Computed values

Crystal	Symmetry	Case	Functional	Remark	Result
Al3Ti	I4/mmm	interstitial Cl, D022 structure	DFT (r2SCAN)	not checked against measurements; a host atom left its site as it relaxed	formation energy relative to the most stable Cl site in the extreme Al-rich limit, where a native defect has zero formation energy 2.58 eV; formation energy relative to the most stable Cl site in the extreme Ti-rich limit, where a native defect has zero formation energy 2.84 eV; defect formation energy relative to the lowest-energy Cl site, with chemical potentials halfway between their extremes 2.51 eV
amorphous In-Ga-Zn-O (In:Ga:Zn = 1:3:2)	-	Ga atom (bonded to 4 O; 3.75 Å from the defect) at interstitial H (charge -1; as a hydroxyl; nearest metals Zn at 2.4 Å, In at 2.7 Å, In at 2.8 Å, Ga at 2.8 Å and Ga at 3.0 Å)	HSE06 on r²SCAN geometries	such values missed their lab check; a learned potential made the glass; it may ionize in a larger cell; metals trap two of the electrons, and in HSE06 such forms are almost never as stable as charge +1	quadrupole interaction constant C_Q of the ⁷¹Ga nucleus 21.1 MHz